Computed values

r2SCAN on HSE06 geometries run on GaN, Na on the Ga site, charge +1, spin 3/2, about C3v symmetry, nucleus: Ga with 4 N at 1.94 to 2.01 Å, 4.95 Å from the atom with the most spin (remark: the isotropic part lacks core polarization; in a test radical the isotropic part was over 25% off the all-electron value) finished: isotropic hf interaction constant a of ⁶⁹Ga = -3.66 MHz, ⁶⁹Ga anisotropic hyperfine parameter b (A∥ = a + 2b) = 0.02 MHz
r2SCAN on HSE06 geometries run on InGaZnO4 in P2/m, O self-interstitial, Ga and Zn ordered in rows, charge -1, spin 1/2, about Cs symmetry, nucleus: Ga with 5 O at 1.90 to 1.94 Å, 1.92 Å from the atom with the most spin (remark: this charge is never the stable one; the state is in doubt; the isotropic part lacks core polarization; in a test radical the isotropic part was over 25% off the all-electron value) finished: isotropic hf interaction constant a of ⁶⁹Ga = -52.2 MHz, ⁶⁹Ga anisotropic hyperfine parameter b (A∥ = a + 2b) = 1.43 MHz
DFT-HSE06 run on β-Ga2O3, As on the O site, charge 0, spin 1/2, on the O site with 3 Ga at a mean 1.91 Å, about Cs symmetry, nucleus: Ga with 6 O at 1.94 to 2.09 Å, 4.46 Å from the atom with the most spin, mean of 2 alike (remark: this charge is never the stable one; the isotropic part lacks core polarization) finished: isotropic hf interaction constant a of ⁶⁹Ga = 24.7 MHz, ⁶⁹Ga anisotropic hyperfine parameter b (A∥ = a + 2b) = 2.11 MHz